Calculated properties

## C2 Nb4 Sn1 Zn1 (space group #187)
PBEsol results
electronic DOS in a window of about ±0.4 eV centered on the Fermi energy: 0.489 states/eV per atom